{"compound": "Ga4Sn4Sr", "space_group": "P42/nmc", "method": "r2SCAN", "electron occupation of the 4s subshell per gallium atom": 1.2, "mean energy of the filled gallium 4s states measured from the Fermi level [eV]": -6.06, "electron occupation of the 4p subshell per gallium atom": 2.1, "mean energy of the filled gallium 4p states measured from the Fermi level [eV]": -3.82, "electron occupation of the 5s subshell per tin atom": 1.6, "mean energy of the filled tin 5s states measured from the Fermi level [eV]": -6.56}
{"compound": "Sc5Si2Sn", "space_group": "I4/mcm", "method": "r2SCAN", "electron occupation of the 3d subshell per scandium atom": 1.8, "mean energy of the filled scandium 3d states measured from the Fermi level [eV]": -1.63, "electron occupation of the 5s subshell per tin atom": 1.4, "mean energy of the filled tin 5s states measured from the Fermi level [eV]": -7.89, "electron occupation of the 5p subshell per tin atom": 3.5, "mean energy of the filled tin 5p states measured from the Fermi level [eV]": -2.43}
{"compound": "AgF4LiZn", "space_group": "Imma", "method": "r2SCAN", "electron occupation of the 4d subshell per silver atom": 9.9, "Ag 4d-band center vs. VBM (occupied states) [eV]": -0.85, "electron occupation of the 3d subshell per zinc atom": 10, "Zn 3d-band center vs. VBM (occupied states) [eV]": -4.37, "electron occupation of the 2p subshell per fluorine atom": 5.8, "F 2p-band center vs. VBM (occupied states) [eV]": -3.92}
{"compound": "U3NiRu2Al3", "space_group": "P-62m", "method": "r2SCAN", "electron occupation of the 4d subshell per ruthenium atom": 7.2, "mean energy of the filled ruthenium 4d states measured from the Fermi level [eV]": -2.69, "electron occupation of the 3p subshell per aluminum atom": 1.9, "mean energy of the filled aluminum 3p states measured from the Fermi level [eV]": -2.87}
{"compound": "Ca2Pt3Sr2", "space_group": "R-3m", "method": "r2SCAN", "electron occupation of the 5d subshell per platinum atom": 9.5, "mean energy of the filled platinum 5d states measured from the Fermi level [eV]": -2.81}
{"compound": "Au12CuZn3", "space_group": "P4/mmm", "method": "r2SCAN", "electron occupation of the 3d subshell per copper atom": 9.8, "mean energy of the filled copper 3d states measured from the Fermi level [eV]": -2.32, "electron occupation of the 5d subshell per gold atom": 9.8, "mean energy of the filled gold 5d states measured from the Fermi level [eV]": -4.76, "electron occupation of the 3d subshell per zinc atom": 10, "mean energy of the filled zinc 3d states measured from the Fermi level [eV]": -7.84}
{"compound": "Au4HgP10", "space_group": "R3m", "method": "r2SCAN", "electron occupation of the 5d subshell per gold atom": 9.6, "mean energy of the filled gold 5d states measured from the Fermi level [eV]": -4.52, "electron occupation of the 5d subshell per mercury atom": 9.9, "mean energy of the filled mercury 5d states measured from the Fermi level [eV]": -7.21, "electron occupation of the 3p subshell per phosphorus atom": 3.5, "mean energy of the filled phosphorus 3p states measured from the Fermi level [eV]": -4.54}
{"compound": "AlC2GaTi4", "space_group": "P-6m2", "method": "r2SCAN", "electron occupation of the 3p subshell per aluminum atom": 2.4, "mean energy of the filled aluminum 3p states measured from the Fermi level [eV]": -2.47, "electron occupation of the 2p subshell per carbon atom": 3.3, "mean energy of the filled carbon 2p states measured from the Fermi level [eV]": -3.42}
{"compound": "B2Gd3Ni7", "space_group": "P63/mmc", "method": "r2SCAN", "electron occupation of the 2p subshell per boron atom": 2.7, "mean energy of the filled boron 2p states measured from the Fermi level [eV]": -4.41}
{"compound": "AgCrSnS4", "space_group": "Imma", "method": "r2SCAN", "electron occupation of the 4d subshell per silver atom": 9.8, "Ag 4d-band center vs. VBM (occupied states) [eV]": -3.11, "electron occupation of the 3d subshell per chromium atom": 4.6, "Cr 3d-band center vs. VBM (occupied states) [eV]": -2.16, "electron occupation of the 5s subshell per tin atom": 1.2, "Sn 5s-band center vs. VBM (occupied states) [eV]": -8.01}
{"compound": "IrRh2Ti", "space_group": "P4/mmm", "method": "r2SCAN", "electron occupation of the 3d subshell per titanium atom": 2.8, "mean energy of the filled titanium 3d states measured from the Fermi level [eV]": -2.44, "electron occupation of the 4d subshell per rhodium atom": 8.2, "mean energy of the filled rhodium 4d states measured from the Fermi level [eV]": -2.92, "electron occupation of the 5d subshell per iridium atom": 7.9, "mean energy of the filled iridium 5d states measured from the Fermi level [eV]": -3.11}
{"compound": "Zr6Pd7Al16", "space_group": "Fm-3m", "method": "r2SCAN", "electron occupation of the 4d subshell per zirconium atom": 3.1, "mean energy of the filled zirconium 4d states measured from the Fermi level [eV]": -1.67, "electron occupation of the 4d subshell per palladium atom": 9.3, "mean energy of the filled palladium 4d states measured from the Fermi level [eV]": -4.48, "electron occupation of the 3p subshell per aluminum atom": 2.2, "mean energy of the filled aluminum 3p states measured from the Fermi level [eV]": -3.76}
{"compound": "Rb2ThPuS4", "space_group": "P2/m", "method": "r2SCAN+rVV10", "electron occupation of the 5f subshell per plutonium atom": 5.6, "mean energy of the filled plutonium 5f states measured from the Fermi level [eV]": -0.74, "electron occupation of the 3p subshell per sulfur atom": 4.7, "mean energy of the filled sulfur 3p states measured from the Fermi level [eV]": -4.12}
{"compound": "Cl8CoGa2", "space_group": "C2/c", "method": "r2SCAN+U+rVV10", "electron occupation of the 3d subshell per cobalt atom": 7.2, "Co 3d-band center vs. VBM (occupied states) [eV]": -2.87, "electron occupation of the 4s subshell per gallium atom": 0.9, "Ga 4s-band center vs. VBM (occupied states) [eV]": -7.81, "electron occupation of the 4p subshell per gallium atom": 1.5, "electron occupation of the 3p subshell per chlorine atom": 5.4}
{"compound": "At6LiPa", "space_group": "C2", "method": "r2SCAN+rVV10", "electron occupation of the 6d subshell per protactinium atom": 2.8, "Pa 6d-band center vs. VBM (occupied states) [eV]": -2.99, "electron occupation of the 5f subshell per protactinium atom": 1.7, "Pa 5f-band center vs. VBM (occupied states) [eV]": -0.97, "electron occupation of the 6p subshell per astatine atom": 5.1, "At 6p-band center vs. VBM (occupied states) [eV]": -1.56}
{"compound": "Cr6GaAs", "space_group": "R-3", "method": "r2SCAN", "electron occupation of the 3d subshell per chromium atom": 5.0, "mean energy of the filled chromium 3d states measured from the Fermi level [eV]": -2.53, "electron occupation of the 4s subshell per gallium atom": 1.2, "mean energy of the filled gallium 4s states measured from the Fermi level [eV]": -7.78, "electron occupation of the 4p subshell per gallium atom": 2.8, "mean energy of the filled gallium 4p states measured from the Fermi level [eV]": -3.39}